Computed values

formula & method & remark & energy change of the surface reaction, each species adsorbed on its own [eV] \\
\hline
scission of surface-bound CH3C(C)CHC(C)CH2 into surface-bound CH3C(C)CH and CH2CC on Ru(10-15) & optB88-vdW//rev-vdW-DF2 & not checked against measurements & 0.19 \\
the reaction CHCC* → CCC* + H* on Mo(111) & rev-vdW-DF2 & not checked against measurements & 0.58 \\